Calculated properties

| Compound | Space group | Case | Theory | Remark | Result |
|---|---|---|---|---|---|
| Ti-site Mg in amorphous Ti47N33O20 | - | arithmetic mean over sites | PBEsol on r2SCAN geometries | not checked against measurements; a learned potential made the glass | substitutional formation energy referenced to bulk Mg and bulk Ti 1.73 eV |
| gaseous Ni(MeCp)H | - | name: hydrido(methylcyclopentadienyl)nickel | G0W0@ωB97X-D3(BJ)//ωB97X-D3(BJ) | not checked against measurements | binding energy of occupied level 1, counted from the highest, with levels of like energy grouped 8.2 eV; binding energy of occupied level 2, counted from the highest, with levels of like energy grouped 8.6 eV; binding energy of occupied level 3, counted from the highest, with levels of like energy grouped 9.0 eV; binding energy of occupied level 4, counted from the highest, with levels of like energy grouped 9.3 eV; binding energy of occupied level 5, counted from the highest, with levels of like energy grouped 9.7 eV; binding energy of occupied level 6, counted from the highest, with levels of like energy grouped 9.8 eV |
| a 2-atom Cu cluster on bare C54-TiSi2(001) | - | lowest form found, including any reaction with the surface | r2SCAN+rVV10 | it reacts with the surface, and a lower structure may well be missing; the thin slab distorts; the surface is metastable, as it has a lower form | cluster charge by Bader (QTAIM) partitioning -1.23 e; adhesion energy relative to the free cluster frozen in its supported geometry (positive = bound) 7.65 eV |
| gaseous HfCp2 | - | name: bis(cyclopentadienyl)hafnium | G0W0@ωB97X-D3(BJ)//ωB97X-D3(BJ) | not checked against measurements; a ground state's spin is unsure | binding energy of occupied level 1, counted from the highest, with levels of like energy grouped 5.3 eV; binding energy of occupied level 2, counted from the highest, with levels of like energy grouped 5.5 eV; binding energy of occupied level 3, counted from the highest, with levels of like energy grouped 8.5 eV; binding energy of occupied level 4, counted from the highest, with levels of like energy grouped 8.8 eV; binding energy of occupied level 5, counted from the highest, with levels of like energy grouped 9.0 eV; binding energy of occupied level 6, counted from the highest, with levels of like energy grouped 9.3 eV |
| polar orthorhombic Hf0.5Zr0.5O2(111) thin film (space group Pca2_1) with iridium (111) top and bottom electrodes shorted together | - | 6 cation planes thick, ordered alloy, fcc Ir strained to fit the film, abrupt single-domain model, polarization counted from cubic fluorite, with 1/2 H added for each outermost cation at its top interface, polarized toward the top interface | TASK on r2SCAN+rVV10 geometries | not checked against measurements | out-of-plane electric field in the film (negative when opposite to the polarization) -0.6 MV/cm |
| monoclinic ZrO2 | P21/c | interstitial N, net spin 0 μB at charge +5 and 1 μB at charge +4, in a metastable form at charge +5 | r2SCAN meta-GGA | one charge is never the lowest (negative U); an unsure charge correction; one charge would lose its carrier to a band; from an extrapolated curve; such values missed their lab check | lattice relaxation energy in charge state +5, starting from the relaxed structure of charge state +4 1.40 eV; S (q = +5, from the q = +4 geometry) 28 |
| a shorted capacitor of wurtzite Ga0.67Sc0.33N (0001) between C-ended TiC(111) electrodes | - | 8 cation planes thick, ordered alloy with zigzag chains of the rarer cation, rock-salt TiC strained to fit the film, single domain | PBEsol on r2SCAN+rVV10 geometries | the same calculation in HSE06 missed its lab check; the electrode is strained by up to 6.3%; an electrode reconstructed; an interface reacted | Schottky barrier for electrons ΦBn (P away from the contact) 1.23 eV; EC − EF at the interface that the polarisation points towards 1.36 eV; Schottky barrier for holes ΦBp (P away from the contact) 1.82 eV; Φp (P pointing toward the interface) 1.69 eV |
| reaction Cu(hfac)(cod)* → Cu(hfac)* + cod* on Al-terminated θ-CuAl2(001) precovered with 15.9 Al per nm² | - | 1.83 nm² cell, cod: 1,5-cyclooctadiene, hfac: hexafluoroacetylacetonate | r2SCAN+rVV10//rev-vdW-DF2 | the same calculation in rev-vdW-DF2 missed its lab check on clean surfaces' barriers; the saddle has no imaginary mode on a rigid slab; the surface itself rearranges; it binds differently on the clean surface | TS energy shift, covered minus clean surface, gas-referenced -0.15 eV |
| gas-phase silylation MoCp(CO)2(NO) + SiH4 → Mo(SiH3)(CO)2(NO) + CpH | - | - | ωB97X-D3(BJ) | an atom bridges the metal and another atom in the product | length of the newly formed Mo–Si bond in the first product 2.42 Å; Mayer bond order of the new Mo-Si bond in the first product 0.96; Hirshfeld partial charge on the Mo atom of the first product 0.34 e |
| cyclo[C(CH2CH3)(SiH3)CHCHCHCH]* → (EtCp)* + SiH3* on the Ni/Si-terminated NiSi(010) surface (axes b < a < c) | - | - | rev-vdW-DF2 | - | transition-state C–Si bond length for the bond being broken 2.65 Å; magnitude of the imaginary frequency at the transition state in the rigid-slab approximation 267 1/cm; net Bader charge of the adsorbate at the transition state -1.16 e; change in forward activation energy on including zero-point energy -0.07 eV |
| MgO (magnesium oxide) | Fm-3m | point defect Cr(Mg), spin state with total moment 3 μB for defect charge +1 and 4 μB for defect charge 0 | HISS | this method missed its lab check | donor level (+/0) above Ev 4.89 eV; donor level (+/0) below Ec 2.92 eV |
| NbSi2 (niobium disilicide) | P6222 | freestanding 0.79 nm thick membrane with (10-10) surface orientation, made, 11 atomic layers, symmetric Si termination, as-cut d12 = 0.66 Å to the subsurface Si layer | r2SCAN meta-GGA | not checked against measurements | E − E_bulk per atom (0 K, μ of excess atoms set to that of diamond-cubic Si) 0.458 eV atom⁻¹; surface energy per nominal area at 0 K (excess atoms referenced to diamond-cubic Si) 1.97 J m⁻² |
| otherwise hydrogen-covered, 2×1-reconstructed (001) surface of silicon | - | reaction Si(SiH3)4(g) → Si(SiH3)3* + SiH3* (dissociative adsorption) at the two atoms of one dimer (bare Si and bare Si), 2.36 nm² supercell | rev-vdW-DF2//r2SCAN+rVV10 | r2SCAN+rVV10 missed its lab check on barriers | transition-state energy above the adsorbed reactants 0.45 eV; relative energy of the TS (separated reactants = 0) -0.19 eV; reverse barrier height 2.56 eV; overall energy barrier (largest rise from any state to a subsequent one) 0.45 eV |
| In-Ga-Zn oxide (amorphous, 1:1:4 metal atomic ratio) | - | O atom (bonded to 1 Ga and 3 Zn; 3.81 Å from the defect) at interstitial H (charge -1; as H on metal; nearest metals Zn at 1.8 Å, Ga at 1.8 Å, Zn at 2.2 Å, Zn at 2.5 Å and Zn at 2.7 Å) | HSE06 on r2SCAN geometries | such values missed their lab check; a learned potential made the glass; usually not the lowest form at this charge | ¹⁷O quadrupole coupling constant (C_Q) -1.97 MHz |
| amorphous In-Ga-Zn oxide (In:Ga:Zn = 5:1:3) | - | O atom (bonded to 1 In, 1 Ga and 1 Zn at 1.82 to 2.17 Å) (the lower in coupling of 2 such), defect-free, quenched sample 6 | LAK on r2SCAN geometries | such values missed their lab check; a learned potential made the glass | ¹⁷O quadrupole coupling constant (C_Q) 5.12 MHz |
| SiCl3F* → SiCl2F* + Cl* elementary reaction on Si-terminated ZrSi2 ((021) facet, axes c < a < b) | - | - | RPBE//rev-vdW-DF2 | DFT didn't follow the whole path | apparent activation energy relative to the gas-phase reactant 0.84 eV |
| polar orthorhombic (Pca21) ZrO2 with Mg on 6.25% of the cation sites and W on 6.25% of the cation sites | - | stress-free, one quasi-random Zr28Mg2W2O64 cell, single domain, axis 1 the long one and 3 along the polarization as counted from fluorite | r2SCAN meta-GGA | not checked against measurements | elastic modulus C11 285 GPa; elastic modulus C22 360 GPa; elastic modulus C33 359 GPa; elastic modulus C23 113 GPa; elastic modulus C13 74 GPa; elastic modulus C12 106 GPa |
| C replacing O near the interface of an amorphous SiO2 layer on amorphous InGaZnO4 | - | 5.4 Å into the a-InGaZnO4 from interface 1 | TASK | one site in one model; the glass itself may hold the carrier; includes a wider rearrangement of the stack; an unsure charge correction; its depth differs with its charge; the same calculation in HSE06 missed its lab check | Fermi level above the amorphous InGaZnO4 VBM at which charge states +4 and +2 have equal formation energy 1.99 eV |
| clean monoclinic HfO2(-111) surface | - | surface Hf atom (bonded to 6 O, and to C of the adsorbate; 0.8 Å below the adsorbate-free surface's top heavy atom) beside intact adsorbed AlMe3, 0.76 nm⁻² coverage | HSE06 ΔSCF on r2SCAN+rVV10 geometries | its lab check passed, but had no case like this; less sure for a transition metal in a compound | Hf 4f7/2 core-level shift with respect to the substrate line 0.04 eV |
| Si0.5Ge0.5(100) slab with one Si-bound OH and one Ge-bound H per dimer, alternating between the two sides of the row | - | O atom (in O3Ru; bonded to Ru, and to Si of the surface) of reacted RuO4 (split into O2Ru (on Ge and Si), O (on Si) and O (on Ge and Si)), 0.82 nm⁻² coverage | HSE06 ΔSCF on r2SCAN+rVV10 geometries | not checked against measurements; one random arrangement of the alloy; other products may be lower; less sure, as electrons probably drifted into a level that the hole pulls down | O 1s core-level shift (CLS) from the line of O bound to Ru in gas-phase RuO4 -4.52 eV |
| reaction AlH(acac)* → Al(acac)* + H* on Al-terminated Ni2Al3(10-11) | - | acac: acetylacetonate | optB88-vdW//rev-vdW-DF2 | this method puts whole depositions too far uphill | reaction energy with each species adsorbed separately 0.28 eV |
| a 2-atom Bi cluster on bare wurtzite ZnO(10-10) | - | lowest form found, unreacted with the surface | HSE06+D3(BJ)//r2SCAN+rVV10 | the same calculation in r2SCAN+rVV10 missed its lab check | energy per atom to break the cluster up completely into isolated adatoms on the surface 0.69 eV; E_detach (one atom to an isolated adatom) 1.39 eV; average energy per atom needed to remove all atoms of the cluster from the surface to vacuum as free atoms 2.37 eV |
| reaction of Sn(CH3)2F2 with HF to form Sn(CH3)F3 and CH4 in the gas phase | - | - | ωB97M-V//ωB97X-D3(BJ) | - | ΔH_rxn at 298 K -61.2 kJ/mol; ΔrG(100 °C, 1 bar) -58.1 kJ/mol; ΔrG(200 °C, 1 bar) -57.3 kJ/mol; ΔrG(300 °C, 1 bar) -56.3 kJ/mol; ΔrG(400 °C, 1 bar) -55.2 kJ/mol |
| amorphous Ga2O3 | - | Ga atom (bonded to 4 O; 3.35 Å from the defect) at an O vacancy holding one H (charge -1; as H on metal; the missing O was bonded to 3 Ga; nearest metals Ga at 1.6 Å, Ga at 1.9 Å, Ga at 2.1 Å, Ga at 3.2 Å and Ga at 3.4 Å) | r2SCAN meta-GGA | not checked against measurements; a learned potential made the glass; metals trap two of the electrons; without the cell's charged background, about 0.2 eV higher per unit of positive charge; with the core hole its sign may differ | Ga 1s binding energy shift without final-state effects, relative to the Ga average in the defect-free film 0.04 eV; initial-state contribution to the Ga 1s binding energy shift, referenced to the same atom with no defect present -0.09 eV |